First-principles data

1. ordered Hf0.5Zr0.5O2 (Cmmm, No. 65): PW91 (remark: doubtful: it includes the strain energy of another functional's geometry) E − E(Pc) 11.84 meV atom⁻¹